DFT results

Formula, Space group, Case, measured, Functional, Calculated Eg [eV]
NaLiC2, C2/c, +0.75% biaxial strain in the (001) plane, -, PBE0@PBE, 5.50
SrPbHf2O6, No. 38, -, -, HSE06@PBE, 4.64
Hf3Ru3BiAsP, No. 174, at 10 GPa, -, RPBE, 0.00
alpha-FeSO4, -, "+2.4% [100] uniaxial strain, lateral dimensions fixed", -, LDA+U, 3.76
YAlInN3, No. 156, -, -, GW (G0W0@PBE), 2.31
ordered Cd0.5Zn0.5Te, No. 156, -, -, PW91, 0.65
TaRe3S6Te2, P-6m2, -, -, LDA, 0.00
Ga3P2As, Cc, -, -, GGA-PBE, 1.00
Zn2SnTe3, No. 156, -, -, HSE06@PBE, 1.08
CuCo2CrO4, No. 12, -, -, GGA-PBEsol, 0.00
ordered Cs0.5Rb0.5Os2O6, No. 119, -, -, PW91, 0.00
Hf3Mo2WC3N3, No. 157, -1% (0001) biaxial strain, -, GGA-PBEsol, 0.00
Pt2Ir2GeSi3, Pm, -, -, PW91, 0.00
wurtzite CdS, P63mc, started as wurtzite, band gap = 2.42 eV (bulk), HSE06@PBE, 2.04
In2GaSb2Bi, No. 44, "ε_[001] = -3%, uniaxial", -, GGA-PBEsol, 0.00
ordered Mg0.5Zn0.5O, No. 156, "ordering with P3m1 symmetry, 17% of pairs unlike", Mg0.5Zn0.5O (alloy): band gap = 4.5 eV (film), HSE06@PBE, 3.23